First-principles data

Mg3CdZn2O6 (magnesium cadmium zinc oxide) (Cm, no. 8), +2% (001) biaxial strain, out-of-plane dimension fixed by PBEsol (remark: doubtful) → harmonic mean of the directional hole effective masses 0.960 m₀
Na5LiS6 (sodium lithium sulfide) (Amm2, no. 38), -2.25% (001) biaxial strain, out-of-plane dimension fixed by PBE → harmonic mean of the directional hole effective masses 0.945 m₀, energy relative to the unstrained structure 4.637 meV atom⁻¹, mean in-plane normal stress in the tension-positive convention -1.597 GPa
PZT 50/50 (Amm2, no. 38) by PBE → harmonic mean of the directional hole effective masses 0.589 m₀
WMoSe2Te2 (P-6m2, no. 187) by LDA (remark: doubtful) → harmonic mean of the directional hole effective masses 0.597 m₀
SnSi2C3 (I-4m2, no. 119), ε_biax = -1.2% in the (001) plane by SCAN → harmonic mean of the directional hole effective masses 0.429 m₀, energy relative to the unstrained structure 4.128 meV atom⁻¹, mean in-plane normal stress in the tension-positive convention -4.613 GPa
Li8GeO6 (R-3) by PBEsol (remark: doubtful) → harmonic mean of the directional hole effective masses 1.407 m₀
lithium hydroxide (P4/nmm, no. 129), ε_biax = -1% in the (001) plane by r2SCAN+D3(BJ) → harmonic mean of the directional hole effective masses 1.824 m₀, energy relative to the unstrained structure 0.768 meV atom⁻¹, mean in-plane normal stress in the tension-positive convention -0.860 GPa
In2GaAlP4 (indium gallium aluminum phosphide) (R3m, no. 160), fixed In2GaAlAs4 cell by LDA → harmonic mean of the directional hole effective masses 0.112 m₀